With r2SCAN+rVV10, we obtain for cubic BaCl₂ [No. 225] (remark: doubtful: it includes the strain energy of another functional's geometry) an energy relative to the Pnma phase of 14.96 meV/atom.

With r2SCAN meta-GGA, we obtain for rocksalt SnS (remark: doubtful: it includes the strain energy of another functional's geometry) an energy relative to the Pnma phase of 89.59 meV/atom.